an intermediate of the gas-phase ligand exchange Ru(Me-amd)2(CO)2 + AlH3 → RuH(Me-amd)(CO)2 + AlH2(Me-amd) (singlet, with both the old and the new bonds; Me-amd: N,N'-dimethylacetamidinate) was studied in ωB97X-D3(BJ), where its Ru-N distance (bond that the reaction breaks) equals 2.16 Å, its Ru-N Mayer bond order (bond that the reaction breaks) equals 0.40, its Al-H distance (bond that the reaction breaks) equals 1.73 Å, its Al-H Mayer bond order (bond that the reaction breaks) equals 0.40, its Ru-H distance (bond that the reaction forms) equals 1.66 Å and its Ru-H Mayer bond order (bond that the reaction forms) equals 0.54.